First-principles data

Formula	Space group	Functional	Result
K2CaMgBi2	P-4m2	r2SCAN+rVV10	mean Bader charge (K) 0.75 e; mean Bader charge (Ca) 1.33 e; mean Bader charge (Mg) 1.39 e; mean Bader charge (Bi) -2.12 e
SrAl2S4	Fddd	r2SCAN	mean Bader charge (Sr) 1.60 e; mean Bader charge (Al) 2.35 e; mean Bader charge (S) -1.57 e
MgCuIn	P-62m	r2SCAN	mean Bader charge (Mg) 1.56 e; mean Bader charge (Cu) -1.00 e; mean Bader charge (In) -0.56 e
LiSH	Ama2	r2SCAN	mean Bader charge (Li) 0.89 e; mean Bader charge (H) -0.04 e; mean Bader charge (S) -0.85 e
SrCaN	P2_1/m	r2SCAN+rVV10	mean Bader charge (Sr) 0.88 e; mean Bader charge (Ca) 1.16 e; mean Bader charge (N) -2.04 e
Sr3UO2(TeO3)4	C2/c	r2SCAN	mean Bader charge (Sr) 1.68 e; mean Bader charge (U) 3.05 e; mean Bader charge (Te) 2.32 e; mean Bader charge (O) -1.24 e
Hf4GaC2	Cmcm	r2SCAN	mean Bader charge (Hf) 1.55 e; mean Bader charge (Ga) -1.71 e; mean Bader charge (C) -2.24 e
orthorhombic CsPbCl3	Pnma	r2SCAN+rVV10	mean Bader charge (Cs) 0.88 e; mean Bader charge (Pb) 1.33 e; mean Bader charge (Cl) -0.74 e
Zr4C3P	P6_3/mmc	r2SCAN	mean Bader charge (Zr) 1.93 e; mean Bader charge (C) -2.07 e; mean Bader charge (P) -1.52 e
HgNpSnBr6	P312	r2SCAN+rVV10	mean Bader charge (Hg) 0.06 e; mean Bader charge (Np) 2.10 e; mean Bader charge (Sn) 1.22 e; mean Bader charge (Br) -0.56 e
C8H10K2O10	P21/c	r2SCAN+rVV10	mean Bader charge (K) 0.89 e; mean Bader charge (H) 0.41 e; mean Bader charge (C) 0.85 e; mean Bader charge (O) -1.27 e
CsBiSn2Br8	P-1	r2SCAN+rVV10	mean Bader charge (Cs) 0.86 e; mean Bader charge (Bi) 1.53 e; mean Bader charge (Sn) 1.18 e; mean Bader charge (Br) -0.59 e
Li2CuF4	P4122	r2SCAN+U	mean Bader charge (Li) 0.92 e; mean Bader charge (Cu) 1.41 e; mean Bader charge (F) -0.81 e
La5Ag2Al	I4/mcm	r2SCAN	mean Bader charge (La) 0.92 e; mean Bader charge (Ag) -1.43 e; mean Bader charge (Al) -1.74 e
Cu2InF6	Pnnm	r2SCAN+U	mean Bader charge (Cu) 1.15 e; mean Bader charge (In) 2.19 e; mean Bader charge (F) -0.75 e
K4(O2)3	Cc	r2SCAN	mean Bader charge (K) 0.85 e; mean Bader charge (O) -0.57 e
CrNi12Zn3	P4/mmm	r2SCAN	mean Bader charge (Cr) 0.87 e; mean Bader charge (Ni) -0.15 e; mean Bader charge (Zn) 0.31 e
Mn2GaC	R-3m	r2SCAN	mean Bader charge (Mn) 0.82 e; mean Bader charge (Ga) -0.27 e; mean Bader charge (C) -1.37 e
AlSCl7	Pc	r2SCAN+rVV10	mean Bader charge (Al) 2.46 e; mean Bader charge (S) 0.95 e; mean Bader charge (Cl) -0.49 e
RbLaP2S6	P2_1/c	r2SCAN+rVV10	mean Bader charge (Rb) 0.84 e; mean Bader charge (La) 1.98 e; mean Bader charge (P) 1.39 e; mean Bader charge (S) -0.93 e
Pd8PtIn2	C2/m	r2SCAN	mean Bader charge (Pd) -0.17 e; mean Bader charge (Pt) -0.27 e; mean Bader charge (In) 0.81 e
Mg2ZnO3	Cc	r2SCAN	mean Bader charge (Mg) 1.73 e; mean Bader charge (Zn) 1.24 e; mean Bader charge (O) -1.57 e
Ni5ZnGa4	P4/mmm	r2SCAN	mean Bader charge (Ni) -0.33 e; mean Bader charge (Zn) 0.25 e; mean Bader charge (Ga) 0.35 e
TiPd2Cu	I4/mmm	r2SCAN	mean Bader charge (Ti) 1.54 e; mean Bader charge (Pd) -0.72 e; mean Bader charge (Cu) -0.11 e